Crystal & System & Theory & Remark & log₁₀ k (T = 200 °C, k in s⁻¹) & log₁₀ k (T = 300 °C, k in s⁻¹) & log₁₀ k (T = 400 °C, k in s⁻¹) \\
\hline
S out-diffusion at Al-terminated RuAl(100) & sulfur at 1.4 atoms/nm², resurfacing from the most favorable site at most 2.15 Å deep to the most favorable surface site & r2SCAN+rVV10 + harmonic transition-state theory on rescaled rev-vdW-DF2 geometries and vibrations & not checked against measurements; a host atom moved far off its site; metastable, as a structure with a displaced host atom lies over 1 eV lower; the saddle leads to a state with a displaced host atom & 1.3 & 3.3 & 4.7 \\
O in-diffusion at Al/Ir-terminated IrAl(110) & 2.0 O atoms/nm², from the lowest-energy site within 2.15 Å below the surface to the lowest-energy site at a depth of 2.15–4.3 Å & RPBE + harmonic transition-state theory on rescaled rev-vdW-DF2 geometries and vibrations & not checked against measurements; a whole plane shifted sideways, so it may depend on the slab's size & 4.9 & 6.4 & 7.4 \\
inward diffusion of H at the Ru(0001) surface & the most weakly bound atom of an adsorbed layer of 15.7 H atoms/nm² (9 per cell), with the others left on the surface, from its most stable site on the surface to that up to 2.15 Å deep, no tunneling & rev-vdW-DF2 + harmonic transition-state theory & not checked against measurements & 2.4 & 4.3 & 5.6 \\
outward diffusion of O at the Ru/Si-terminated CsCl-type RuSi(110) surface & oxygen at 1.4 atoms per nm², moving from its lowest energy minimum at depths of 2.15 to 4.3 Å to its lowest at depths up to 2.15 Å & r2SCAN+rVV10 + harmonic transition-state theory on rescaled rev-vdW-DF2 geometries and vibrations & not checked against measurements & 8.5 & 9.3 & 9.9 \\